compound & system & theory & remark & transition-state energy relative to that on the clean surface, both referenced to the gas phase [eV] \\
\hline
reaction NH3* → NH2* + H* on Ru(0001) precovered with 1.3 dmbd per nm² & 1.59 nm² cell, dmbd: 2,3-dimethylbutadiene & rev-vdW-DF2 & this method missed its lab check on clean surfaces' barriers; the clean surface's cell may differ in width & 0.16 \\